Computed values

We ran r2SCAN on Li5OsO6 (C2/m) and found that its energy given off on taking up O2 is 0.00 eV per molecule, its energy given off on taking up CO2 is 1.26 eV per molecule, its mass that the first step takes up as O2 is 0.0 % and its mass that the first step takes up as CO2 is 32.0 %.

When CsNdZnTe3 (Cmcm) is calculated with r2SCAN+rVV10, the energy given off on taking up O2 is 7.36 eV per molecule and the mass that the first step takes up as O2 is 0.9 %.

We ran r2SCAN+rVV10 on chalcopyrite InCuS2 and found that its energy given off on taking up O2 is 4.09 eV per molecule and its mass that the first step takes up as O2 is 1.5 %.

When IrSn2KS6 (C2/m) is calculated with r2SCAN, the energy given off on taking up O2 is 4.03 eV per molecule and the mass that the first step takes up as O2 is 14.5 %.

When Cu4CsSe3 (P4/mmm) is calculated with r2SCAN+rVV10 (remark: the crystal is unstable), the energy given off on taking up O2 is 3.47 eV per molecule.

We ran r2SCAN on SnZnN2 (Pmc21) and found that its energy given off on taking up O2 is 5.84 eV per molecule and its mass that the first step takes up as O2 is 7.5 %.

We ran r2SCAN+rVV10 on WCuCsS4 (I-4) and found that its energy given off on taking up O2 is 4.53 eV per molecule and its mass that the first step takes up as O2 is 5.7 %.

When AuAgSe3 (C2/c) is calculated with r2SCAN+rVV10 (remark: the crystal is unstable), the energy given off on taking up O2 is 3.11 eV per molecule.

When N3I (P21/m) is calculated with r2SCAN (remark: the crystal is unstable), the energy given off on taking up O2 is 3.08 eV per molecule.

We ran r2SCAN on IrAsP (P21/c) and found that its energy given off on taking up O2 is 4.90 eV per molecule and its mass that the first step takes up as O2 is 10.1 %.

When TiCu3NaS4 (P-43m) is calculated with r2SCAN, the energy given off on taking up O2 is 5.51 eV per molecule and the mass that the first step takes up as O2 is 4.1 %.

When Ni2HoGe2 (I4/mmm) is calculated with r2SCAN, the energy given off on taking up O2 is 9.76 eV per molecule and the mass that the first step takes up as O2 is 5.6 %.